Simulation summary

tetragonal Cu9In11Se20 (101) in I-4 by r²SCAN → surface energy γ 0.3 J m-2
monoclinic SrLa2WO7 in P2_1/c by r²SCAN → mean atomic volume 14 Å³/atom
rhombohedral Rh2PtSn4 (10-11) in R-3m by r²SCAN → surface energy γ 1.0 J m-2
LiGaSe2 in I-42d, (101) surface by r2SCAN+rVV10 → surface energy γ 0.6 J m-2
rhombohedral MgIn2N2 in R-3m, interstitial chlorine atom (Cl(i)) by a hydrogen-like model (on r2SCAN's band mass) (remark: a hydrogen-like estimate) → donor transition level below the conduction band minimum 0.00 eV, deepest defect level measured from the nearest band edge 0.00 eV
4Hb-TaS2 by r²SCAN → crystallographic density Dx 6.68 g/cm³, energy above the lowest-energy combination of other phases 6 meV per atom, cohesive energy 5.82 eV atom⁻¹, density of states at the Fermi energy 0.42 per eV per atom; vs experimental value: TaS2 (hexagonal): density = 6.86 g/cm³ (298 K); TaS2 (phase not stated): cohesive energy = 5.87 eV per atom
triclinic Ca7Zn24PtO32 in P1 by B3LYP → mean atomic volume 13 Å³/atom
TiO in P-62m, (11-21) surface by r²SCAN → surface energy γ 2.1 J m-2
tetragonal Ba3Lu2O6 in I4/mmm by r²SCAN → elongation of the crystal's equilibrium form 1, Wulff shape flatness 1.02, proportion of the equilibrium particle surface occupied by the dominant facet type 39 %, average surface energy γ_avg of the Wulff particle 0.77 J m-2, formation energy of a 5 nm nanoparticle -3.157 eV atom⁻¹, sphericity of the equilibrium crystal shape 0.899
C4S6 in P21/c by r2SCAN+rVV10 → crystallographic density Dx 2.10 g/cm³, energy above the lowest-energy combination of other phases 315 meV per atom, cohesive energy 4.61 eV atom⁻¹
rhombohedral Cd2Al2O5 in R3m by HSE → minimum direct CB1–CB2 splitting near the CBM (HSE06, up to 5 eV) 1.65 eV
Ti63Al in Fmm2 by r²SCAN → magnetization M 0.0 μB/atom
triclinic PtIn31S32 in P1 by r²SCAN (remark: the magnetic order is undecided) → magnetization M 0.0 μB/atom
monoclinic InNb2O6 in C2/m by r²SCAN → bulk modulus B0 84 GPa
tetragonal MoZn3 (101) in I4/mmm by r²SCAN (remark: on (101), next to Mo and Zn) → DFT-r2SCAN reaction barrier for H2O dissociation starting from the free molecule and clean surface 0.03 eV, energy barrier for H2O dissociation from the molecularly adsorbed state (r²SCAN) 0.59 eV, TS energy for H2O bond scission calculated with the r2SCAN meta-GGA 0.03 eV, adsorption energy ΔE_ads of H2O dissociated into neighboring fragments, calculated with r2SCAN -0.83 eV
orthorhombic TaW3B4 in Pmm2 by r²SCAN → formation energy per atom -0.5 eV atom⁻¹
monoclinic Na3GeTe3 (100) in P2_1/c by r2SCAN+rVV10 → surface energy γ 0.3 J m-2
trigonal RbLuW2O8 in P-3m1 by r²SCAN → theoretical bandgap energy 5.1 eV
orthorhombic Y5Ge4 in Cmce by r²SCAN (remark: another defect is cheaper) → formation energy E_f of the most favorable swap defect between two different elements 4.78 eV
tetragonal SrIrAl4Si2 in P4/mmm by r²SCAN → shear modulus G 60 GPa, Young modulus 150 GPa
2H-WSe2, interstitial molybdenum atom (Mo(i)) by the study of a defect in HSE06 (with r2SCAN+rVV10's lattice and size correction) → donor ionisation energy EC − ED calculated with HSE06 0.17 eV, HSE06 defect acceptor level above the VBM 1.35 eV, HSE06 trap depth of the deepest defect level, relative to the nearest band edge 0.62 eV
hexagonal Er3CuAl3Ge2 (10-10) in P-62m by r²SCAN → E_vac − EF 3.1 eV
Zr2Al3 in Fdd2, (331) surface by r2SCAN+rVV10 → surface energy γ 2.1 J m-2
TiO2-II in Pbcn, missing oxygen atom (VO) by the study of a defect in HSE06 (with r2SCAN's lattice and size correction) → ΔE between deepest V_anion level and nearest band edge (HSE06) 0.67 eV
monoclinic BiIn2GaS6 in P2_1/m, neutral missing sulfur atom (VS) by r2SCAN+rVV10 → vacancy-induced change in total magnetic moment 0.00 μ_B
tetragonal Pb18TiSiO22 in I4 by HSE06+D3 → mean atomic volume 18 Å³/atom
trigonal Sc3SbSe2 in P-3m1 by r2SCAN+rVV10 → crystallographic density Dx 5.28 g/cm³, energy above the lowest-energy combination of other phases 36 meV per atom, cohesive energy 5.07 eV atom⁻¹, density of states at the Fermi energy 0.50 per eV per atom
rhombohedral YSb3Se6 in R3m by r²SCAN → mean atomic volume 28 Å³/atom
orthorhombic Pb3ZrTi2O9 in Pmm2 by r²SCAN → formation energy per atom -2.6 eV atom⁻¹
orthorhombic Ba5Rh14B10 (115) in Fmmm by the study of adsorption in HSE06+D4 (starting from r2SCAN's structures) → CO adsorption energy (HSE06+D4) -2.50 eV
monoclinic Ba4Si2O (010) in P2_1/m by RPBE → DFT-RPBE adsorption energy Ead of molecularly adsorbed N2 -0.51 eV
triclinic AgZn3GaS5 in P1 by G0W0 with spin-orbit coupling → theoretical bandgap energy 3.1 eV